{"formula": "N diffusion along the coincidence interface of Cu(111) with Ti-terminated TiN(111)", "case": "matched at 4:3 surface cells, rotated by 30°, TiN strained by -2.4% and -2.4%", "xc": "PBEsol", "remark": "the same calculation in r2SCAN missed its lab check; an idealized interface", "activation energy including any defect formation (along [-101]) [eV]": 0.80, "activation energy including any defect formation (along [1-21]) [eV]": 0.80, "activation energy in the easiest direction minus the bulk's [eV]": -0.28, "activation energy in the easiest direction minus the bulk's, plus the segregation energy [eV]": -3.29}
{"formula": "Si-O scission by HOAc (aqueous, SiO₂ modeled as the cluster SiF₃-OSiH₃)", "case": "with 3 extra explicit water molecules and 1 M etchant, via an associative route", "xc": "ωB97M-V/C-PCM//B3LYP-D4", "remark": "this method missed its lab check", "Gibbs energy barrier at 25 °C (largest rise from the reactants or any minimum reached first) [kJ/mol]": 57.0, "log10 of the Eyring rate per bond in s⁻¹ (25 °C, 1 mol/L of etchant)": 2.8}
{"formula": "tetragonal NbAs", "sg": "I4₁md, #109", "case": "free-standing 1.13 nm thick (112) film, non-symmetric slab, 10 layers of atoms, niobium-terminated upper face decorated with ordered fluorine adatoms at an areal density of 3.2 nm⁻²", "xc": "PBEsol on rescaled r2SCAN geometries", "remark": "functionals differ widely on its moments", "density of states at the Fermi level (per atom of the conductor) [states/(eV atom)]": 0.621}
{"formula": "non-crystalline Ga-Zn oxide of metal composition Ga:Zn = 1:5", "case": "O atom (bonded to 4 Zn; 3.37 Å from the defect) at an O vacancy (charge +2; the missing O was bonded to 1 Ga and 3 Zn; nearest metals Zn at 1.8 Å, Zn at 2.1 Å, Zn at 2.3 Å, Ga at 2.5 Å and Zn at 3.2 Å)", "xc": "LAK on r2SCAN geometries", "remark": "such values missed their lab check; a learned potential made the glass", "quadrupole coupling C_Q of ¹⁷O [MHz]": 2.48}
{"formula": "3C-SiC", "case": "Fe(Si) center, 3C polytype, charge -1, spin 5/2, about Td symmetry, nucleus: Fe with 4 C at 2.00 to 2.01 Å, part of the defect and with the most spin", "xc": "r2SCAN on HSE06 geometries", "net spin on the atom (in its Voronoi cell) [electrons]": 3.741}
{"formula": "cubic Cu", "sg": "Fm-3m, #225", "case": "Ru-Ti pair (Ru on Cu's site and Ti on Cu's site), separated by 4.40 Å, their lattice sites by 4.37 Å, 2 host atoms adjacent to both, 108-site supercell", "xc": "r2SCAN", "shortest Ti-Cu distance [Å]": 2.56, "displacement of Ti off the lattice site [Å]": 0.01}
{"formula": "grain-boundary diffusion of Bi along the Σ11 (113)[1-10] symmetric tilt boundary of fcc Ir", "xc": "PBEsol", "remark": "the same calculation in r2SCAN missed its lab check", "energy of the substitutional Bi above the most stable state of Bi there [eV]": 0.08, "energy of the pair of substitutional Bi and a vacancy on Ir sites above the most stable state of Bi there [eV]": 0.00}
{"formula": "gaseous Nb(iPr)F4", "case": "name: tetrafluoro(isopropyl)niobium", "xc": "ωB97X-D3(BJ)", "zero-point energy [eV]": 2.795}
{"formula": "reaction of HF with In(OH)₂(H₂O)–NHIn(OH)₂(H₂O) (model compound for InN) that cleaves the In–N linkage in aqueous solution", "case": "3 added explicit waters, c(etchant) = 1 mol/L, via initial addition of the new group to the metal", "xc": "LC-ωPBE-D3(BJ)/SMD//B3LYP-D4", "remark": "this method missed its lab check; the change with temperature is unreliable; the metal has fewer neighbors than in many solids, so may react far more easily than its film; the metal may hold too few waters; ωB97M-V's barriers on metals are below measured ones; forms with a further bridge, which can be much lower, were left out", "log10 of the Eyring rate per bond in s⁻¹ (80 °C, 1 mol/L of etchant)": 4.0}
{"formula": "bare a-Al₂O₃", "case": "etch step *AlCl2 + HCl(g) → *AlCl2-Cl + H (on 1 O) (HCl splitting its H-Cl bond; once the site has reacted with 2 HCl), at a site with one Al that starts bonded to O at 1.84, O at 1.87, O at 1.90, Cl at 2.12 and Cl at 2.39 Å, 1.11 nm² cell", "xc": "r2SCAN+rVV10", "remark": "not checked against measurements; one patch of a glass that a learned potential made", "adsorption energy before reaction (negative if bound) [eV]": -0.78, "reaction energy (from the separated reactants to the product) [eV]": -0.81}
{"formula": "RuAl", "sg": "Pm-3m", "case": "Sb migration by the vacancy mechanism, on Al's site, paired with a vacancy of Al, rich limits set by the pure elements or spontaneous vacancies, ignoring other compounds", "xc": "PBEsol on r2SCAN geometries", "remark": "the same calculation in r2SCAN missed its lab check; a structure wasn't relaxed in its final electronic state; the vacancy wasn't relaxed in its final electronic state; diffusion in real samples may be far faster", "activation energy of diffusion with equilibrium vacancies (Ru-rich) [eV]": 5.69, "activation energy of diffusion with equilibrium vacancies (Al-rich) [eV]": 6.94}
{"formula": "near-interface Ga vacancy in a pseudomorphic Al₀.₂₅Ga₀.₇₅N/GaN(0001) heterostructure", "case": "4.2 Å into Al₀.₂₅Ga₀.₇₅N from interface 1, Ga-face (0001) GaN against Al₀.₂₅Ga₀.₇₅N, site bonded to 4 N", "xc": "HSE06", "remark": "one site in one model; this method missed its lab check", "isotropic N-14 hyperfine coupling of the atom with the most spin (charge state -1) [MHz]": 17.3}
{"formula": "amorphous In-Ga-Zn oxide (In:Ga:Zn = 1:3:2)", "case": "Ga atom (bonded to 4 O; 3.41 Å from the defect) at an O vacancy (charge +2; the missing O was bonded to 1 In, 2 Ga and 1 Zn; nearest metals In at 2.1 Å, Zn at 2.3 Å, Ga at 2.4 Å, Ga at 2.4 Å and In at 2.8 Å)", "xc": "LAK on r2SCAN geometries", "remark": "such values missed their lab check; a learned potential made the glass", "quadrupole coupling C_Q of ⁷¹Ga [MHz]": -14.5}
{"formula": "monoclinic HfO₂", "case": "S(O)–Lu(Hf) pair, charge 0, spin 1/2, on the O site with 3 Hf at a mean 2.08 Å, about C1 symmetry, nucleus: O with 2 Hf at 2.02 to 2.08 Å and 1 Lu at 2.17 Å, 3.06 Å from the atom with the most spin", "xc": "HSE06", "remark": "this charge is never the stable one", "isotropic ¹⁷O hyperfine coupling a [MHz]": -6.06, "axial ¹⁷O hyperfine coupling b (A∥ = a + 2b) [MHz]": -3.11, "quadrupole coupling eQVzz/h of ¹⁷O [MHz]": -1.25, "field-gradient asymmetry η": 0.52, "net spin on the atom (in its Voronoi cell) [electrons]": 0.021, "net s spin on the atom (in its PAW sphere) [electrons]": 0.001}
{"formula": "InMe3 adsorbed on diamond(111), with one H on each top C atom", "case": "coverage 1.14 per nm², intact", "xc": "r2SCAN+rVV10", "deformation energy of the surface [eV]": 0.00, "deformation energy of the adsorbate [eV]": 0.02, "interaction energy of the deformed adsorbate and surface [eV]": -0.54, "nonlocal dispersion term of the adsorption energy [eV]": -0.37}
{"formula": "hydroxylated bixbyite In2O3(111), with 3.4 bridging OH per nm²", "case": "C atom (in C2H3O2; bonded to 2 O and C) of reacted acetic acid (split into C2H3O2 (on In) and H (on O)), coverage 0.56 per nm²", "xc": "PBEsol ΔSCF on r2SCAN+rVV10 geometries", "remark": "not checked against measurements; other products may be lower; less sure, as electrons probably drifted into a level that the hole pulls down", "core-level C 1s binding-energy shift (relative to C bonded to 2 O and C in gaseous AcOH) [eV]": -2.29}